When tetragonal La2ScInN [P4/mmm] is calculated with HSE06 (remark: doubtful: the cell and its end members may not have kept one structure), the Sc3InN–La3InN mixing energy (Pm-3m endmembers as reference) is 86.61 meV per atom. We ran HISS on La5ScIn2N2 [I4/mmm] (remark: doubtful: the cell and its end members may not have kept one structure) and found that its Sc3InN–La3InN mixing energy (Pm-3m endmembers as reference) is 37.97 meV per atom.